## calcium palladium neptunium selenide (CaPdNpSe3) (P21/m, monoclinic)
DFT-r2SCAN results
states at the Fermi level: 0.24 per eV per atom

## intermetallic Ca8RuAg2 (Cm, monoclinic)
DFT-r2SCAN results
states at the Fermi level: 0.64 per eV per atom

## intermetallic Cu8Zn3 (C2/m, monoclinic)
DFT-r2SCAN results
states at the Fermi level: 0.27 per eV per atom

## intermetallic InGa3 (Fm-3m, cubic)
DFT-r2SCAN results
states at the Fermi level: 0.38 per eV per atom

## intermetallic Rh9PdPt2 (P4/mmm, tetragonal)
DFT-r2SCAN results
states at the Fermi level: 1.46 per eV per atom

## CaCuGa5 (P4/mmm)
DFT-r2SCAN results
states at the Fermi level: 0.35 per eV per atom

## intermetallic CuAgAu (P21/m, monoclinic)
DFT-r2SCAN results
states at the Fermi level: 0.27 per eV per atom

## SmCo9Si4 (I4/mcm)
DFT-r2SCAN results
states at the Fermi level: 0.35 per eV per atom

## thulium nickel silicide (Tm2Ni3Si5) (Ibam, orthorhombic)
DFT-r2SCAN results
states at the Fermi level: 0.25 per eV per atom

## intermetallic La2Pd4InSn (P-3m1, trigonal)
DFT-r2SCAN results
states at the Fermi level: 0.52 per eV per atom

## lutetium titanium silicide (LuTiSi) (P4/nmm, tetragonal)
DFT-r2SCAN results
states at the Fermi level: 0.44 per eV per atom

## barium palladium indium silicide (BaPdInSi2) (I4mm, tetragonal)
DFT-r2SCAN results
states at the Fermi level: 0.29 per eV per atom